Relaxed structures from a DFT study of interstitial N near the interface of SiO2 on Si3N4

They can include metastable forms and reference structures, such as a clean host or a free molecule. Learned potentials proposed many of the starting structures, and made any amorphous part.

A periodic cell (H11N82O75Si97, charge -2, net moment 1 μB), relaxed in r2SCAN:
265
Lattice="11.3 0 0 0 11.3 0 0.0291 0.0511 25.4063" pbc="T T T"
O 6.336 10.164 0.117
Si 6.9 8.642 0.239
N 1.842 6.503 0.334
Si 3.246 9.755 0.289
O 10.532 10.611 0.315
O 9.003 5.962 0.381
N 10.754 7.888 0.412
Si 9.674 2.284 0.679
O 5.01 5.957 0.802
N 4.219 8.395 0.801
O 11.132 2.976 0.911
N 1.706 9.292 0.857
Si 1.192 2.034 1.05
Si 6.146 4.84 1.105
N 3.812 11.174 1.056
N 8.352 3.139 1.276
Si 3.512 3.856 1.318
Si 5.546 10.944 1.259
Si 10.041 6.659 1.413
N 6.303 1.076 1.584
O 2.598 2.558 1.654
N 5.12 3.545 1.725
N 9.296 0.898 1.811
N 6.66 7.988 1.822
Si 10.652 11.153 1.88
N 11.247 5.548 1.97
Si 1.571 6.168 1.96
Si 7.811 1.635 2.053
N 0.708 0.903 2.2
N 2.747 4.985 2.326
N 7.145 5.319 2.437
Si 5.065 8.446 2.368
Si 1.347 9.213 2.566
Si 5.554 2.181 2.716
Si 8.085 3.931 2.798
N 11.021 9.791 2.842
N 5.245 10.088 2.772
N 9.192 7.17 2.891
Si 3.792 11.049 2.862
Si 7.435 6.965 2.967
H 10.305 9.081 2.958
N 1.532 7.567 3.078
N 7.115 2.578 3.381
Si 11.034 4.656 3.424
H 3.657 6.928 3.474
N 2.424 10.209 3.481
N 4.339 1.284 3.6
N 0.915 3.443 3.713
N 9.552 3.905 3.7
N 4.442 7.525 3.682
Si 0.736 1.711 3.824
Si 2.424 4.248 3.841
H 9.751 1.88 4.161
N 10.505 1.272 4.441
Si 9.712 6.784 4.538
N 11.206 6.032 4.606
N 6.861 7.433 4.583
N 2.443 5.657 4.739
Si 1.396 6.928 4.744
N 1.99 1.145 4.869
N 3.495 3.523 4.953
Si 3.554 1.858 5.092
H 7.563 2.565 5.103
N 8.495 5.626 5.078
Si 1.938 10.714 5.092
Si 5.272 7.256 5.169
Si 9.153 4.131 5.437
N 0.395 10.396 5.695
Si 10.345 0.281 5.777
N 8.19 2.849 5.86
Si 7.832 6.895 5.928
N 9.331 7.8 5.872
Si 3.365 4.969 5.953
N 4.884 5.721 5.993
H 5.568 10.68 6.061
N 3.082 10.119 6.22
N 8.995 10.641 6.217
N 1.901 7.649 6.255
H 10.992 5.051 6.431
N 4.163 1.49 6.647
N 5.092 8.304 6.568
N 10.286 4.367 6.663
Si 4.41 11.079 6.845
Si 3.384 8.521 6.852
Si 9.332 9.104 6.93
N 10.783 0.834 7.303
N 6.923 0.953 7.254
Si 7.497 2.545 7.381
N 2.382 5.053 7.4
Si 5.816 5.279 7.394
N 7.029 6.57 7.384
Si 0.411 10.644 7.42
N 6.055 3.581 7.454
Si 7.93 10.96 7.598
N 7.694 9.191 7.69
Si 1.905 6.697 7.769
Si 6.354 8.151 7.872
Si 4.783 2.456 8.035
N 10.792 9.292 7.987
N 1.614 0.214 8.335
N 0.637 3.111 8.334
Si 10.304 3.793 8.251
N 3.235 7.602 8.341
N 8.907 2.789 8.448
Si 0.448 1.46 8.526
N 4.268 10.556 8.484
Si 2.083 3.931 8.689
N 4.95 5.484 8.848
N 0.624 6.893 8.927
N 3.363 2.871 9.046
N 8.614 11.283 9.131
N 5.743 1.655 9.157
Si 0.293 8.55 9.301
Si 2.749 10.765 9.36
Si 4.363 6.946 9.476
N 5.678 8.072 9.503
Si 9.204 1.541 9.583
N 10.274 4.83 9.613
H 5.311 4.865 9.566
Si 5.102 0.222 9.671
N 1.775 9.426 9.86
N 10.847 1.23 9.98
N 1.804 4.815 10.164
H 9.439 4.781 10.178
Si 0.313 5.694 10.214
N 6.297 10.591 10.397
N 3.609 0.51 10.53
Si 7.832 11.267 10.642
Si 3.158 2.175 10.708
N 10.923 8.686 10.877
Si 5.862 9.041 10.915
N 8.233 1.657 10.98
H 8.817 7.046 11.028
N 3.919 6.467 11.073
O 1.623 1.994 11.23
Si 2.989 4.995 11.388
Si 0.31 1.059 11.489
Si 1.172 9.276 11.457
N 3.736 3.459 11.775
N 11.191 6.245 11.825
Si 9.995 7.54 11.754
O 7.038 8.695 12.001
N 4.461 9.108 11.969
N 0.921 10.807 12.169
N 8.563 10.822 12.185
Si 3.731 7.601 12.361
N 2.014 8.046 12.426
Si 8.868 1.234 12.501
N 10.508 1.664 12.666
O 2.287 5.477 12.786
Si 1.146 6.615 12.946
O 5.61 4.7 13.045
Si 7.373 9.967 13.013
N 6.001 11.063 13.095
N 9.61 8.165 13.309
Si 4.538 10.224 13.342
Si 4.458 3.552 13.372
H 10.21 8.952 13.543
O 3.182 11.079 13.557
O 7.855 1.702 13.694
O 5.233 2.203 13.754
N 4.626 7.029 13.821
Si 1.581 10.843 13.756
O 7.44 6.755 13.931
Si 6.376 1.142 14.033
Si 5.992 5.957 13.98
Si 11.278 2.055 14.161
N 0.934 3.353 14.248
O 0.782 6.905 14.513
Si 8.402 7.962 14.509
O 0.815 0.671 14.554
O 1.303 9.498 14.623
O 3.54 3.845 14.7
N 7.551 9.459 14.661
N 4.818 9.549 14.942
O 10.04 2.016 15.219
Si 4.456 7.932 15.28
Si 2.091 3.388 15.398
O 6.209 5.201 15.413
Si 1.428 8.102 15.415
O 6.345 0.52 15.548
Si 6.263 10.181 15.661
O 2.952 7.74 15.809
O 9.103 7.796 15.96
O 2.384 1.929 16.238
O 5.529 7.424 16.419
O 1.572 4.43 16.641
Si 10.184 1.964 16.797
Si 6.296 6.029 16.785
O 10.46 5.821 16.851
O 0.739 8.302 16.865
Si 9.284 6.84 17.245
Si 1.671 0.949 17.33
O 0.06 0.982 17.302
O 8.725 1.485 17.264
O 6.18 9.961 17.292
Si 0.165 4.675 17.413
O 7.785 6.205 17.412
O 1.964 10.61 17.449
O 10.514 3.378 17.485
O 5.459 5.172 17.83
Si 1.202 9.303 18.064
O 4.697 2.787 18.365
Si 7.956 1.799 18.619
O 7.275 3.272 18.629
O 2.249 1.574 18.73
O 9.667 7.577 18.662
Si 5.831 10.777 18.653
O 4.368 0.157 18.782
O 6.809 0.723 18.828
Si 5.791 3.914 18.761
O 11.104 9.774 18.755
O 0.424 5.108 18.951
Si 3.811 1.651 19.109
O 2.073 8.416 19.16
Si 9.99 8.904 19.542
O 9.028 1.553 19.798
O 8.576 9.644 19.797
O 6.032 9.842 19.979
O 5.712 4.592 20.227
O 3.831 6.582 20.195
Si 2.49 7.49 20.444
Si 0.688 4.995 20.519
O 3.908 2.148 20.652
O 1.796 3.829 20.724
O 1.309 6.459 20.925
Si 7.38 9.862 20.882
Si 4.817 5.627 21.085
O 10.62 8.781 21.052
Si 8.957 1.013 21.312
O 10.631 4.579 21.367
Si 3.106 3.269 21.487
O 10.248 0.1 21.648
O 7.667 11.329 21.568
O 2.881 8.48 21.686
O 3.937 4.583 21.971
O 5.787 6.547 21.977
O 7.305 8.702 22.016
O 8.943 2.418 22.131
Si 10.856 9.987 22.137
O 1.136 10.294 22.37
Si 10.041 3.56 22.518
O 2.662 2.469 22.797
Si 6.825 7.398 22.872
Si 2.207 9.223 22.942
O 11.293 2.68 23.017
O 8.1 6.467 23.267
O 10.153 9.473 23.494
Si 1.422 2.942 23.683
O 9.362 4.336 23.772
O 1.463 4.625 23.761
O 1.299 8.158 23.77
O 3.706 6.563 23.992
O 3.249 9.837 24.038
N 6.139 7.795 24.391
Si 8.343 5.384 24.466
Si 2.567 5.519 24.57
H 9.575 1.832 24.722
O 1.54 1.873 24.898
O 6.926 4.794 25.034
Si 4.724 7.189 25.131
Si 9.991 9.29 25.084
O 3.393 4.257 25.171
O 8.472 8.903 25.346
Si 1.108 8.012 25.367

A periodic cell (H11N82O75Si97, charge -1), relaxed in r2SCAN:
265
Lattice="11.3 0 0 0 11.3 0 0.0291 0.0511 25.4063" pbc="T T T"
O 6.321 10.166 0.129
Si 6.89 8.646 0.227
N 1.809 6.484 0.319
Si 3.225 9.754 0.293
O 10.517 10.606 0.306
O 9.022 5.899 0.352
N 10.732 7.876 0.389
Si 9.632 2.26 0.673
O 5.005 5.95 0.781
N 4.202 8.387 0.794
O 11.09 2.949 0.908
N 1.686 9.281 0.856
Si 1.161 2.021 1.045
Si 6.134 4.822 1.072
N 3.79 11.166 1.075
N 8.31 3.112 1.282
Si 3.489 3.837 1.303
Si 5.522 10.931 1.272
Si 10.028 6.628 1.389
N 6.279 1.059 1.608
O 2.569 2.545 1.651
N 5.1 3.53 1.709
N 9.268 0.877 1.818
N 6.648 7.984 1.813
Si 1.54 6.141 1.941
Si 10.628 11.135 1.872
N 11.219 5.513 1.982
Si 7.785 1.613 2.075
N 0.68 0.894 2.21
N 2.724 4.968 2.312
N 7.122 5.299 2.417
Si 5.046 8.429 2.359
Si 1.315 9.199 2.555
Si 5.528 2.176 2.716
Si 8.048 3.909 2.797
N 10.99 9.773 2.833
N 5.218 10.069 2.786
Si 7.412 6.941 2.94
N 9.169 7.116 2.884
H 10.278 9.058 2.937
Si 3.766 11.032 2.87
N 1.488 7.548 3.053
N 7.084 2.566 3.411
Si 10.993 4.619 3.439
H 3.64 6.899 3.46
N 2.391 10.193 3.486
N 4.315 1.277 3.611
N 0.892 3.428 3.724
N 9.507 3.845 3.724
N 4.426 7.494 3.673
Si 0.715 1.696 3.832
Si 2.398 4.246 3.83
H 9.729 1.851 4.113
N 10.476 1.273 4.463
Si 9.671 6.715 4.528
N 11.177 5.994 4.626
N 6.846 7.382 4.569
N 2.442 5.677 4.705
Si 1.358 6.921 4.706
N 1.973 1.141 4.892
N 3.449 3.525 4.971
Si 3.539 1.862 5.091
N 8.452 5.542 5.106
Si 1.908 10.711 5.085
Si 5.263 7.209 5.151
H 7.436 2.421 5.261
Si 9.046 4.004 5.454
N 0.344 10.396 5.657
Si 10.297 0.299 5.804
N 9.276 7.773 5.837
Si 3.327 4.989 5.942
Si 7.801 6.836 5.917
N 8.116 2.675 5.985
N 4.894 5.656 6.002
N 1.859 7.698 6.191
N 3.112 10.126 6.188
H 5.622 10.688 6.255
N 8.94 10.667 6.315
H 10.858 4.984 6.403
N 5.087 8.271 6.55
N 4.227 1.515 6.642
N 10.18 4.274 6.656
Si 3.369 8.51 6.781
Si 9.307 9.063 6.905
Si 4.368 11.099 6.877
N 10.758 0.81 7.342
N 2.284 5.153 7.335
Si 5.826 5.25 7.418
N 7.022 6.549 7.391
Si 0.38 10.605 7.369
Si 7.532 2.446 7.592
N 6.117 3.523 7.63
Si 1.82 6.775 7.72
N 7.732 9.143 7.797
Si 8.061 10.879 7.841
N 6.854 0.826 7.918
Si 6.347 8.128 7.872
N 10.77 9.262 7.936
Si 4.711 2.537 8.047
N 1.663 0.156 8.126
N 0.613 3.106 8.217
Si 10.274 3.733 8.242
N 3.168 7.662 8.297
Si 0.558 1.447 8.445
N 8.981 2.633 8.574
Si 1.965 4.032 8.589
N 4.299 10.768 8.592
N 3.292 3.069 8.836
N 4.92 5.52 8.823
N 0.557 6.925 8.897
Si 5.695 0.335 9.201
Si 0.236 8.577 9.293
N 8.902 11.171 9.328
Si 4.288 6.981 9.426
Si 2.679 10.854 9.351
N 10.187 4.845 9.541
N 5.597 8.127 9.462
N 5.147 1.841 9.643
H 5.255 4.942 9.585
Si 9.497 1.452 9.772
N 1.704 9.49 9.854
N 11.199 1.286 10.056
N 1.679 4.819 10.092
H 9.476 4.596 10.216
Si 0.211 5.71 10.161
N 6.443 10.64 10.328
Si 3.62 2.249 10.358
N 2.63 0.831 10.557
Si 5.779 9.13 10.85
Si 8.019 11.2 10.79
H 8.747 7.061 10.906
N 10.861 8.684 10.863
N 3.821 6.437 10.998
N 8.505 1.589 11.144
Si 1.025 0.925 11.34
Si 2.866 4.968 11.297
Si 1.125 9.222 11.462
N 3.563 3.412 11.647
Si 9.898 7.524 11.695
N 11.092 6.237 11.772
N 4.335 9.107 11.878
O 6.905 8.697 11.959
N 0.888 10.706 12.231
Si 3.661 7.559 12.292
N 1.947 7.972 12.401
N 8.426 10.8 12.417
N 1.097 2.089 12.571
O 0.06 3.214 12.687
O 2.17 5.395 12.714
Si 8.612 1.204 12.8
Si 1.051 6.557 12.9
Si 7.184 9.888 13.066
N 5.807 10.982 13.067
O 5.255 4.508 13.168
N 9.444 8.095 13.247
Si 4.367 10.129 13.327
Si 4.039 3.393 13.355
H 10.014 8.89 13.524
O 7.346 1.831 13.613
O 3.056 11.01 13.601
N 4.538 6.957 13.738
O 9.832 1.435 13.768
O 4.734 2.025 13.832
Si 1.462 10.749 13.846
Si 0.05 1.998 13.933
O 7.293 6.584 13.859
Si 5.999 1.074 14.035
Si 5.823 5.799 13.967
Si 8.252 7.805 14.449
O 2.901 3.63 14.547
O 0.674 6.8 14.474
O 0.713 0.577 14.655
N 7.359 9.286 14.664
O 1.211 9.371 14.661
N 4.645 9.434 14.908
Si 4.347 7.81 15.224
N 0.156 2.886 15.428
O 6.07 5.09 15.419
Si 1.344 7.96 15.419
O 6.132 0.388 15.516
Si 6.09 10.038 15.639
Si 1.848 3.239 15.754
O 2.863 7.539 15.759
O 9.052 7.617 15.854
O 5.452 7.339 16.341
O 2.428 1.844 16.445
Si 10.646 2.256 16.842
O 1.646 4.519 16.796
Si 6.22 5.965 16.763
O 9.038 1.948 16.928
O 10.403 5.695 16.942
O 0.736 8.148 16.909
Si 9.221 6.759 17.216
O 6.054 9.788 17.246
O 0.106 0.932 17.402
O 7.719 6.135 17.365
Si 1.706 0.794 17.494
O 2 10.469 17.501
Si 0.263 4.8 17.644
O 5.412 5.162 17.865
O 10.89 3.379 17.994
Si 1.226 9.156 18.1
O 7.102 0.597 18.254
Si 8.13 1.829 18.278
O 4.646 2.827 18.396
O 7.263 3.199 18.492
Si 5.966 10.795 18.512
O 9.591 7.545 18.605
O 4.557 0.243 18.734
Si 5.815 3.888 18.753
O 11.134 9.664 18.758
O 2.298 1.389 18.895
O 0.582 5.478 19.068
Si 3.868 1.634 19.165
O 2.107 8.313 19.207
O 9.095 1.478 19.535
Si 9.987 8.828 19.526
O 8.607 9.614 19.774
O 6.117 9.948 19.896
O 5.818 4.557 20.231
O 3.918 6.562 20.227
Si 2.598 7.479 20.526
Si 0.807 5.09 20.616
O 3.986 2.131 20.704
O 1.878 3.865 20.686
Si 7.419 9.9 20.843
O 10.604 8.709 21.046
Si 9.034 1.025 21.085
Si 4.908 5.588 21.091
O 1.468 6.478 21.168
O 7.719 0.101 21.433
O 10.72 4.637 21.375
O 10.281 0.07 21.5
Si 3.155 3.264 21.496
O 2.994 8.534 21.71
O 9.031 2.453 21.864
O 4.022 4.551 21.984
O 5.862 6.525 21.978
O 7.284 8.764 22.003
Si 10.856 9.968 22.077
O 1.138 10.267 22.313
Si 10.059 3.571 22.437
O 2.642 2.469 22.784
Si 6.849 7.438 22.863
Si 2.225 9.243 22.935
O 11.268 2.677 23.013
O 8.138 6.533 23.284
O 10.15 9.515 23.463
Si 1.401 2.934 23.671
O 9.285 4.299 23.669
O 1.451 4.617 23.742
O 1.314 8.174 23.762
O 3.693 6.559 23.982
O 3.232 9.878 24.05
Si 8.338 5.377 24.42
N 6.128 7.808 24.376
Si 2.553 5.513 24.553
H 9.522 1.818 24.712
O 1.516 1.87 24.892
O 6.92 4.794 25.003
Si 4.717 7.186 25.113
Si 9.979 9.291 25.051
O 3.376 4.25 25.159
O 8.459 8.906 25.32
Si 1.093 8.006 25.351

A periodic cell (H11N82O75Si97, charge +1), relaxed in r2SCAN:
265
Lattice="11.3 0 0 0 11.3 0 0.0291 0.0511 25.4063" pbc="T T T"
O 6.323 10.169 0.128
Si 6.892 8.65 0.225
N 1.812 6.49 0.312
Si 3.225 9.763 0.292
O 10.522 10.608 0.308
O 9.021 5.9 0.36
N 10.736 7.882 0.391
Si 9.64 2.261 0.666
O 5.001 5.957 0.786
N 4.202 8.394 0.792
O 11.093 2.955 0.919
N 1.688 9.288 0.858
Si 1.165 2.026 1.048
Si 6.129 4.828 1.067
N 3.791 11.173 1.081
N 8.31 3.107 1.267
Si 3.492 3.841 1.299
Si 5.524 10.934 1.269
Si 10.034 6.633 1.383
N 6.278 1.061 1.607
O 2.569 2.553 1.661
N 5.101 3.535 1.712
N 9.276 0.881 1.825
N 6.651 7.989 1.816
Si 1.547 6.147 1.931
Si 10.633 11.136 1.869
N 11.226 5.522 1.979
Si 7.787 1.609 2.063
N 0.684 0.898 2.216
N 2.731 4.976 2.311
N 7.123 5.3 2.417
Si 5.046 8.433 2.351
Si 1.317 9.204 2.551
Si 5.532 2.18 2.712
Si 8.048 3.906 2.772
N 10.994 9.78 2.842
N 5.22 10.07 2.788
Si 7.417 6.941 2.926
N 9.172 7.11 2.892
H 10.283 9.059 2.926
Si 3.771 11.034 2.868
N 1.492 7.554 3.051
N 7.091 2.567 3.405
Si 10.998 4.623 3.426
H 3.654 6.889 3.447
N 2.396 10.195 3.49
N 4.319 1.28 3.617
N 0.894 3.436 3.729
N 9.505 3.855 3.708
N 4.429 7.495 3.671
Si 0.718 1.705 3.824
Si 2.402 4.252 3.823
H 9.714 1.791 4.046
N 10.479 1.292 4.468
Si 9.681 6.717 4.526
N 11.184 5.994 4.632
N 6.855 7.356 4.577
N 2.447 5.682 4.706
Si 1.361 6.924 4.691
N 1.969 1.148 4.903
N 3.449 3.528 4.975
Si 3.54 1.866 5.084
Si 5.265 7.198 5.139
Si 1.911 10.719 5.074
H 7.43 2.417 5.234
N 8.482 5.535 5.151
Si 9.054 3.975 5.424
N 0.346 10.403 5.659
Si 10.294 0.304 5.788
N 9.278 7.779 5.839
Si 3.328 4.989 5.932
Si 7.809 6.831 5.926
N 8.104 2.666 5.97
N 4.894 5.657 6.009
N 1.86 7.705 6.187
N 3.107 10.136 6.201
H 10.909 4.907 6.342
H 5.624 10.678 6.286
N 8.939 10.679 6.316
N 5.085 8.262 6.55
N 10.219 4.213 6.616
N 4.223 1.519 6.653
Si 3.367 8.515 6.768
Si 9.302 9.07 6.894
Si 4.363 11.106 6.883
N 10.763 0.82 7.334
N 2.283 5.163 7.335
Si 5.825 5.254 7.417
N 7.026 6.547 7.404
Si 0.386 10.61 7.359
Si 7.52 2.449 7.569
N 6.113 3.526 7.64
Si 1.82 6.787 7.706
N 7.729 9.148 7.795
Si 8.047 10.88 7.825
N 6.848 0.832 7.929
Si 6.348 8.126 7.864
N 10.764 9.282 7.94
Si 4.711 2.538 8.045
N 1.665 0.165 8.134
Si 10.279 3.729 8.218
N 0.616 3.114 8.253
N 3.162 7.678 8.304
Si 0.566 1.454 8.421
N 8.975 2.641 8.557
Si 1.975 4.049 8.583
N 4.296 10.781 8.612
N 3.29 3.072 8.848
N 4.913 5.519 8.824
N 0.562 6.951 8.9
Si 5.699 0.342 9.211
Si 0.222 8.594 9.285
Si 2.688 10.856 9.345
N 8.901 11.172 9.316
Si 4.287 6.984 9.418
N 10.219 4.825 9.531
N 5.602 8.124 9.461
H 5.277 4.96 9.587
Si 9.475 1.456 9.736
N 5.143 1.845 9.662
N 1.69 9.52 9.87
N 11.187 1.266 10.047
H 9.325 4.894 9.997
N 1.689 4.851 10.081
Si 0.22 5.735 10.144
N 6.452 10.641 10.333
Si 3.62 2.258 10.357
N 2.613 0.843 10.586
Si 5.802 9.12 10.841
Si 8.029 11.185 10.777
H 8.746 7.053 10.903
N 10.85 8.691 10.867
N 3.825 6.433 11.002
N 8.508 1.595 11.131
Si 1.002 0.825 11.262
Si 2.864 4.98 11.296
Si 1.111 9.205 11.456
N 3.485 3.38 11.683
Si 9.89 7.523 11.7
N 11.096 6.244 11.768
N 4.362 9.096 11.874
O 6.934 8.7 11.954
O 0.399 3.311 12.117
Si 3.681 7.558 12.293
N 0.854 10.705 12.257
N 1.955 7.988 12.402
N 8.448 10.804 12.418
N 0.673 2.18 12.535
O 2.147 5.389 12.715
Si 8.571 1.202 12.77
Si 1.05 6.576 12.899
Si 7.211 9.877 13.075
N 5.839 10.983 13.068
O 5.235 4.505 13.157
N 9.438 8.082 13.254
Si 4.42 10.104 13.318
Si 4.047 3.382 13.362
O 3.091 10.992 13.546
O 7.358 1.832 13.636
H 10.035 8.846 13.559
O 9.834 1.504 13.708
N 4.535 6.949 13.735
O 4.743 2.018 13.844
Si 1.543 10.642 13.822
O 7.29 6.573 13.856
Si 5.822 5.792 13.969
Si 6.008 1.063 14.056
Si 11.308 1.791 14.196
O 2.83 3.549 14.506
O 0.681 6.788 14.477
Si 8.25 7.787 14.465
O 0.837 0.508 14.653
O 1.244 9.329 14.678
N 7.368 9.279 14.673
N 4.652 9.425 14.903
Si 4.362 7.798 15.228
O 6.057 5.066 15.409
O 6.139 0.375 15.527
N 0.128 2.864 15.464
Si 1.363 7.913 15.456
Si 6.095 10.025 15.661
Si 1.857 3.229 15.799
O 2.885 7.504 15.773
O 9.058 7.593 15.859
O 5.488 7.33 16.316
O 2.399 1.83 16.472
O 1.629 4.525 16.782
Si 6.222 5.941 16.762
O 0.747 8.125 16.926
O 9.021 1.979 16.965
Si 10.615 2.271 16.955
O 10.408 5.681 16.96
Si 9.216 6.745 17.234
O 6.031 9.778 17.26
O 0.096 0.929 17.407
O 7.722 6.096 17.353
O 1.979 10.459 17.513
Si 1.7 0.777 17.553
Si 0.278 4.831 17.692
O 5.385 5.158 17.85
O 10.93 3.396 18.055
Si 1.215 9.14 18.132
O 7.086 0.583 18.244
Si 8.086 1.83 18.313
O 4.599 2.836 18.396
O 7.217 3.194 18.494
Si 5.947 10.788 18.533
O 9.579 7.535 18.613
O 4.54 0.249 18.733
O 11.11 9.654 18.744
Si 5.773 3.892 18.763
O 2.283 1.387 18.935
O 0.619 5.509 19.095
Si 3.863 1.636 19.196
O 2.099 8.311 19.228
O 9.076 1.486 19.543
Si 9.966 8.826 19.539
O 8.585 9.61 19.77
O 6.101 9.952 19.914
O 5.797 4.567 20.228
O 3.913 6.566 20.242
Si 2.603 7.487 20.558
O 4.001 2.137 20.724
O 1.898 3.878 20.694
Si 0.825 5.101 20.654
Si 7.411 9.903 20.857
O 10.598 8.715 21.046
Si 9.027 1.031 21.102
Si 4.905 5.597 21.111
O 1.474 6.491 21.206
O 7.71 0.108 21.434
O 10.728 4.638 21.378
O 10.275 0.072 21.491
Si 3.167 3.271 21.52
O 3.005 8.555 21.719
O 9.03 2.463 21.867
O 4.032 4.556 22.009
O 5.873 6.531 21.979
O 7.289 8.769 22.013
Si 10.854 9.975 22.08
O 1.136 10.278 22.304
Si 10.062 3.575 22.447
O 2.644 2.464 22.792
Si 6.857 7.44 22.871
Si 2.227 9.264 22.939
O 11.27 2.674 23.013
O 8.146 6.537 23.288
O 10.147 9.523 23.463
Si 1.401 2.933 23.675
O 9.292 4.302 23.679
O 1.453 4.618 23.736
O 1.315 8.192 23.762
O 3.695 6.563 23.978
O 3.232 9.9 24.054
Si 8.34 5.38 24.423
N 6.131 7.809 24.381
Si 2.556 5.516 24.545
H 9.542 1.807 24.709
O 1.516 1.871 24.899
O 6.92 4.801 25.004
Si 9.98 9.295 25.05
Si 4.717 7.19 25.11
O 3.375 4.252 25.158
Si 1.096 8.013 25.348
O 8.463 8.908 25.328
